{"formula": "amorphous InGaZnO4 (cooled at 270 K/ps)", "case": "O atom (bonded to 1 In, 1 Ga and 1 Zn; 3.34 Å from the defect) at an O vacancy (charge +2; the missing O was bonded to 1 In, 1 Ga and 2 Zn; nearest metals In at 2.2 Å, Ga at 2.4 Å, Zn at 2.4 Å, Zn at 2.5 Å and In at 3.6 Å)", "xc": "DFT-r2SCAN", "remark": "not checked against measurements; a learned potential made the glass; without the cell's charged background, about 0.2 eV higher per unit of positive charge; with the core hole its sign may differ", "O 1s BE shift (initial state only) vs. mean O BE of the defect-free film [eV]": 0.36, "initial-state chemical shift of the O 1s XPS binding energy from the same atom's defect-free value [eV]": 0.00}
{"formula": "OH-terminated α-cristobalite SiO2(101) bearing 4.9 single Si–OH groups per square nanometer", "case": "Si atom (in a molecule with no bond to the surface; bonded to N and 3 C) of intact adsorbed trimethyl(pyrrolidino)silane, at a coverage of 0.61/nm²", "xc": "PBEsol ΔSCF on r²SCAN+rVV10 geometries", "remark": "its lab check passed, but had no case like this", "Si 2p3/2 binding energy (referenced to the vacuum level of the adsorbate-free surface, calibrated to one measured line) [eV]": 106.01, "silicon 2p3/2 core-electron binding energy shift (ΔCEBE) from the same level in the substrate [eV]": -2.40}